Simulation summary

1. Y3TaO7 in C2221: r2SCAN shifted to the HSE06 gap refractive index at 589 nm (along a) 2.04, refractive index at 589 nm (along b) 2.04, refractive index at 589 nm (along c) 1.98
2. LiPbAcS3 in P21/m, #11: r2SCAN+rVV10 shifted to the HSE06 gap refractive index at 589 nm (at 26° from c) 2.71, refractive index at 589 nm (at 16° from a) 2.73, refractive index at 589 nm (along b) 2.73
3. RbPbLaCl6 in P-31c: r2SCAN shifted to the HSE06 gap with spin–orbit coupling refractive index at 589 nm (across c) 1.77, refractive index at 589 nm (along c) 1.71
4. SrSeO3 in P21/c, #14: r2SCAN+rVV10 shifted to the HSE06 gap refractive index at 589 nm (at 19° from a) 1.82, refractive index at 589 nm (along b) 1.89, refractive index at 589 nm (at 24° from c) 1.93
5. GdDyBr6 in C2, #5: r2SCAN+rVV10 shifted to the HSE06 gap refractive index at 589 nm (perpendicular to the ab plane) 1.85, refractive index at 589 nm (along a) 1.88, refractive index at 589 nm (along b) 1.89
6. BaCa2Zr2O7 in Imm2: r2SCAN shifted to the HSE06 gap refractive index at 589 nm (along a) 2.01, refractive index at 589 nm (along b) 1.97, refractive index at 589 nm (along c) 2.00
7. C14H8Cl2N2O2 in P21/c, #14: r2SCAN+rVV10 shifted to the HSE06 gap refractive index at 589 nm (along b) 1.69, refractive index at 589 nm (nearly perpendicular to the ab plane) 1.95, refractive index at 589 nm (at 4° from a) 2.28
8. Li2AgPS4 in Pmn21, #31: r2SCAN shifted to the HSE06 gap refractive index at 589 nm (along a) 2.33, refractive index at 589 nm (along b) 2.23, refractive index at 589 nm (along c) 2.28